Calculated properties

La-doped wurtzite Al$_{0.75}$Sc$_{0.25}$N with La on 16.7% of cation sites ((0001) film, biaxial strain ε = -3%, one Al$_{28}$Sc$_{12}$La$_{8}$N$_{48}$ quasirandom cell, lowest-lying unconstrained +P to −P path found, 48 f.u.) was studied in r2SCAN+rVV10 (remark: not checked against measurements; the path passes a structure below both polar states; the saddle is unconfirmed), where its ferroelectric switching barrier equals 17.8 meV per formula unit. polar orthorhombic (Pca21) Hf0.5Zr0.5O2 with Gd on 12.5% of the cation sites and compensating vacancies on 3.12% of the O sites (stress-free, one quasi-random Hf14Zr14Gd4O62 cell, uniform polarization reversal with oxygen crossing the cation planes, through Pbcm) was studied in HSE06 on r2SCAN+rVV10 geometries (remark: not checked against measurements), where its ferroelectric switching barrier equals 189.2 meV per formula unit. gadolinium- and scandium-doped Pca2_1 HfO$_{2}$ with the two dopants on 6.25% and 6.25% of the cation sites respectively and 3.12% of the O sites vacant for charge compensation (σ = 0, Hf$_{28}$Gd$_{2}$Sc$_{2}$O$_{62}$ SQS (one configuration), homogeneous P reversal through Pbcm, O anions traversing the metal planes) was studied in DFT-LDA (remark: not checked against measurements), where its ferroelectric switching barrier equals 158.5 meV per formula unit, its total energy change on polarization reversal with the dopant configuration frozen equals -2.6 meV per formula unit and its P$_{s}$ along c (ΔP/2) equals 69.5 μC/cm². Within r²SCAN, hexagonal wurtzite AlN containing indium on 25% of cation sites, arranged as whole columns along [0001] (homogeneous ferroelectric switching via the layered hexagonal (h-BN-like) state, Al$_{36}$In$_{12}$N$_{48}$ supercell, zero external stress) (remark: not checked against measurements) is found to have a ferroelectric switching barrier of 368.4 meV per formula unit, a total energy change on polarization reversal with the dopant configuration frozen of -0.1 meV per formula unit and a P$_{s}$ along c (ΔP/2) of 126.8 μC/cm². Within HSE06 on r2SCAN+rVV10 geometries, Sr-doped wurtzite Zn$_{0.67}$Mg$_{0.33}$O with Sr on 8.33% of cation sites (stress-free, single Zn$_{28}$Mg$_{16}$Sr$_{4}$O$_{48}$ special quasirandom structure, collective polarization reversal through the hexagonal-BN-like intermediate) (remark: not checked against measurements) is found to have a ferroelectric switching barrier of 85.0 meV per formula unit. Within r2SCAN+rVV10, wurtzite AlN with Lu on 16.7% of the cation sites ((0001) film at -1% biaxial strain, one quasi-random Al40Lu8N48 cell, lowest unconstrained path found for polarization reversal in 48 formula units) (remark: not checked against measurements) is found to have a ferroelectric switching barrier of 74.8 meV per formula unit. Within r2SCAN+rVV10, wurtzite AlN with Er on 25% of the cation sites (stress-free, one quasi-random Al36Er12N48 cell, lowest unconstrained path found for polarization reversal in 48 formula units) (remark: not checked against measurements) is found to have a ferroelectric switching barrier of 66.9 meV per formula unit. polar o-Hf$_{0.5}$Zr$_{0.5}$O$_{2}$ with 6.25% of the cations replaced by Ce ((111) layer under equibiaxial strain of +1%, one Hf$_{15}$Zr$_{15}$Ce$_{2}$O$_{64}$ special quasi-random cell, domain-wall-free switching through Pbcm with oxygen displaced across the cation layers) was studied in r2SCAN+rVV10 (remark: not checked against measurements), where its ferroelectric switching barrier equals 155.0 meV per formula unit, its total energy change on polarization reversal with the dopant configuration frozen equals -3.1 meV per formula unit, its P$_{s}$ along c (ΔP/2) equals 70.1 μC/cm² and its out-of-plane P$_{s}$ equals 40.4 μC/cm². polar orthorhombic (Pca21) ZrO$_{2}$ with Gd on 6.25% of the cation sites and compensating vacancies on 1.56% of the O sites ((111) layer under equibiaxial strain of 0%, one Zr$_{30}$Gd$_{2}$O$_{63}$ special quasi-random cell, domain-wall-free switching through Pbcm with oxygen displaced across the cation layers) was studied in GGA-PBEsol (remark: not checked against measurements), where its ferroelectric switching barrier equals 149.7 meV per formula unit, its total energy change on polarization reversal with the dopant configuration frozen equals 14.6 meV per formula unit and its P$_{s}$ along c (ΔP/2) equals 67.2 μC/cm². HfO$_{2}$ (polar orthorhombic, No. 29) doped with In and Ta on 6.25% and 6.25% of the cation sites respectively (unstressed, a single quasi-random Hf$_{28}$In$_{2}$Ta$_{2}$O$_{64}$ supercell, uniform P reversal in which polar and spacer layers trade places) was studied in r2SCAN+rVV10 (remark: not checked against measurements), where its ferroelectric switching barrier equals 77.3 meV per formula unit, its total energy change on polarization reversal with the dopant configuration frozen equals 0.9 meV per formula unit and its P$_{s}$ along c (ΔP/2) equals 53.9 μC/cm². wurtzite GaN with Li on 8.33% of the cation sites and Nb on 8.33% of the cation sites (stress-free, one quasi-random Ga40Li4Nb4N48 cell, lowest unconstrained path found for polarization reversal in 48 formula units) was studied in DFT-LDA (remark: not checked against measurements), where its ferroelectric switching barrier equals 86.5 meV per formula unit. Within HSE06 on r2SCAN+rVV10 geometries, Sc-doped wurtzite AlN with Sc on 50% of cation sites ((0001) film, biaxial strain ε = 0%, one Al$_{24}$Sc$_{24}$N$_{48}$ quasirandom cell, lowest-lying unconstrained +P to −P path found, 48 f.u.) (remark: not checked against measurements) is found to have a ferroelectric switching barrier of 36.4 meV per formula unit. Within HSE06 on r2SCAN+rVV10 geometries, Er-doped wurtzite AlN with Er on 16.7% of cation sites (zero external stress, single Al$_{40}$Er$_{8}$N$_{48}$ SQS cell, lowest-lying free (unconstrained) switching path found, 48-f.u. cell) (remark: not checked against measurements) is found to have a ferroelectric switching barrier of 61.3 meV per formula unit. La-doped wurtzite GaN with La on 8.33% of cation sites (ε = +1% (biaxial), (0001) film, Ga$_{44}$La$_{4}$N$_{48}$ SQS supercell, collective wurtzite-to-wurtzite inversion via the layered-hexagonal geometry) was studied in HSE06 on r2SCAN+rVV10 geometries (remark: not checked against measurements), where its ferroelectric switching barrier equals 468.4 meV per formula unit. lanthanum- and gallium-doped Pca2_1 ZrO$_{2}$ with the two dopants on 3.12% and 3.12% of the cation sites respectively and 1.56% of the O sites vacant for charge compensation (unstressed, a single quasi-random Zr$_{30}$LaGaO$_{63}$ supercell, uniform P reversal in which polar and spacer layers trade places) was studied in r²SCAN (remark: not checked against measurements), where its ferroelectric switching barrier equals 29.4 meV per formula unit, its total energy change on polarization reversal with the dopant configuration frozen equals 14.7 meV per formula unit and its P$_{s}$ along c (ΔP/2) equals 45.2 μC/cm². Within r²SCAN, wurtzite GaN with Ge on 12.5% of the cation sites and compensating vacancies on 4.17% of the cation sites (stress-free, one quasi-random Ga40Ge6N48 cell, uniform polarization reversal through the layered hexagonal structure) (remark: not checked against measurements) is found to have a ferroelectric switching barrier of 429.8 meV per formula unit, a total energy change on polarization reversal with the dopant configuration frozen of 8.6 meV per formula unit and a P$_{s}$ along c (ΔP/2) of 134.1 μC/cm². Within r2SCAN+rVV10, Y-doped wurtzite Al$_{0.75}$Sc$_{0.25}$N with Y on 8.33% of cation sites (ε = -2% (biaxial), (0001) film, Al$_{32}$Sc$_{12}$Y$_{4}$N$_{48}$ SQS supercell, collective wurtzite-to-wurtzite inversion via the layered-hexagonal geometry) (remark: not checked against measurements) is found to have a ferroelectric switching barrier of 419.7 meV per formula unit and a total energy change on polarization reversal with the dopant configuration frozen of 15.0 meV per formula unit. Within r²SCAN, polar o-Hf$_{0.5}$Zr$_{0.5}$O$_{2}$ with 6.25% of the cations replaced by Si ((001) thin film, in-plane biaxial strain -2%, one Hf$_{15}$Zr$_{15}$Si$_{2}$O$_{64}$ quasirandom supercell, homogeneous ferroelectric switching along the polar/spacer layer-exchange path) (remark: not checked against measurements) is found to have a ferroelectric switching barrier of 27.2 meV per formula unit, a total energy change on polarization reversal with the dopant configuration frozen of -5.8 meV per formula unit and a P$_{s}$ along c (ΔP/2) of 45.6 μC/cm². Within r2SCAN+rVV10, HfO$_{2}$ (polar orthorhombic, No. 29) doped with La and W on 6.25% and 3.12% of the cation sites respectively (σ = 0, Hf$_{29}$La$_{2}$WO$_{64}$ SQS (one configuration), homogeneous P reversal through Pbcm, O anions traversing the metal planes) (remark: not checked against measurements) is found to have a ferroelectric switching barrier of 153.3 meV per formula unit, a total energy change on polarization reversal with the dopant configuration frozen of 2.8 meV per formula unit and a P$_{s}$ along c (ΔP/2) of 68.1 μC/cm². polar orthorhombic (Pca21) Hf0.5Zr0.5O2 with Ta on 6.25% of the cation sites and N on 3.12% of the anion sites (stress-free, one quasi-random Hf15Zr15Ta2O62N2 cell, uniform polarization reversal with the polar and spacer layers swapping roles) was studied in r²SCAN (remark: not checked against measurements; another path to the same state is lower), where its ferroelectric switching barrier equals 64.7 meV per formula unit. Within HSE06 on r2SCAN+rVV10 geometries, Hf$_{0.5}$Zr$_{0.5}$O$_{2}$ (polar orthorhombic, No. 29) doped with Gd and Ta on 6.25% and 6.25% of the cation sites respectively (unstressed, a single quasi-random Hf$_{14}$Zr$_{14}$Gd$_{2}$Ta$_{2}$O$_{64}$ supercell, uniform P reversal in which polar and spacer layers trade places) (remark: not checked against measurements; may be too low, as this method's own top may lie elsewhere; another path to the same state is lower) is found to have a ferroelectric switching barrier of 35.6 meV per formula unit. Within r²SCAN, polar o-HfO$_{2}$ with 6.25% of the cations replaced by Ti ((111) film, biaxial strain ε = +2%, one Hf$_{30}$Ti$_{2}$O$_{64}$ quasirandom cell, lowest-lying unconstrained +P to −P path found, 32 f.u.) (remark: not checked against measurements) is found to have a ferroelectric switching barrier of 43.4 meV per formula unit. Within r²SCAN, wurtzite AlN with Sc on 16.7% of the cation sites ((0001) film at -1% biaxial strain, one quasi-random Al40Sc8N48 cell, uniform polarization reversal through the layered hexagonal structure) (remark: not checked against measurements) is found to have a ferroelectric switching barrier of 413.8 meV per formula unit and a total energy change on polarization reversal with the dopant configuration frozen of 1.2 meV per formula unit. Lu-doped wurtzite Al$_{0.83}$Sc$_{0.17}$N with Lu on 2.08% of cation sites (zero external stress, single Al$_{39}$Sc$_{8}$LuN$_{48}$ SQS cell, lowest-lying free (unconstrained) switching path found, 48-f.u. cell) was studied in GGA-PBEsol (remark: not checked against measurements), where its ferroelectric switching barrier equals 75.0 meV per formula unit.